| crystal | space group | case | theory | volume [Å³ per atom] |
|---|---|---|---|---|
| YTi2Co | P21/m | - | DFT (PBEsol) | 17.8 |
| CuAgO₃ | #3 | 2/2 SL | r2SCAN meta-GGA | 11.2 |